Q: What does r2SCAN give for CaAl2Si6O16 (P1, triclinic)?
A: The strongest Raman line is 208 cm-1, the strongest Raman line percent of area is 12, the strongest Raman line efficiency is 8.3 ×10⁻⁹ per cm per sr, the total Raman efficiency is 69 ×10⁻⁹ per cm per sr and the mean electronic permittivity is 2.31.

Q: What does r2SCAN give for zinc-blende BP (F-43m, cubic)?
A: The strongest Raman line is 819 cm-1, the strongest Raman line percent of area is 100, the strongest Raman line efficiency is 2700 ×10⁻⁹ per cm per sr, the total Raman efficiency is 2700 ×10⁻⁹ per cm per sr and the mean electronic permittivity is 8.74.
Experiment gives it an electronic permittivity of 8.2 (zinc-blende).